DFT results

- CoSi₂, A-type step on the (111) surface, fluorite structure, unreconstructed, terrace ending in a whole Si-Co-Si layer, one layer high, from the vicinal (335) surface with terraces 11.9 Å wide, third lowest-energy edge termination in PBEsol at midway chemical potentials, whose least coordinated atom is Co with 4 neighbours, with 1 fewer Si atom per period than the crystal and its terraces would have, mean over the Si atoms with 9 neighbours within 2.76 Å: PBEsol displacement Δz from the ideal bulk site along the outward normal of the vicinal surface -0.07 Å, average bond length change relative to bulk -1.3 %